Computed values

Crystal; Symmetry; Case; Method; Result
rhombohedral Mg2SbAsSe6; #146; -; HSE06+D3; "median optical transition energy 5.598 eV; energy of mixing ΔE_mix (reference states: MgSbSe3 and MgAsSe3, both in space group R-3) 1.973 meV per atom"
Li4CaBi2; C2/m; -; HSE; median optical transition energy 3.468 eV
cubic Mg4Te3SO16; #215; -; r²SCAN; median optical transition energy 10.31 eV
monoclinic KAlS2; #15; -; GGA-PBEsol; median optical transition energy 6.963 eV
Na5AgAs2S8; Pm; -; r²SCAN; "median optical transition energy 6.709 eV; energy of mixing ΔE_mix (reference states: Ag3AsS4 and Na3AsS4, both in space group Pmn21) 7.317 meV per atom"
orthorhombic Sc3InCr2O12; #38; -; HSE; median optical transition energy 7.241 eV
monoclinic Mg2Hg3SSe4; #8; -; r²SCAN; median optical transition energy 4.162 eV
cubic KTaO3; #221; arsenic substituting for tantalum (AsTa), 12.5% As-doped; TASK; median optical transition energy 8.397 eV
Si; P43212; -; HSE06+BSE; median optical transition energy 3.158 eV
tetragonal Ba2Sr2CuAgSb2; #115; -; revPBE0; median optical transition energy 1.937 eV
SnGe5Se3Te3; Cm; -; GGA-PBEsol; median optical transition energy 1.602 eV
cubic Ca6PtO8; #225; neutral lithium in an interstitial position (Li_i), simulation box of 30 atoms; GGA-PBEsol; median optical transition energy 6.602 eV
rhombohedral Sr2BiNbO6; #146; neutral oxygen self-interstitial (O_i), simulation box of 30 atoms; r²SCAN; median optical transition energy 6.769 eV
triclinic Bi5Sb3O14; #2; -; r²SCAN; median optical transition energy 6.370 eV
monoclinic Li4SrBi2; #12; -; DD-RSH-CAM; median optical transition energy 3.353 eV
monoclinic HfTi2S6; #12; -; rev-vdW-DF2; median optical transition energy 1.987 eV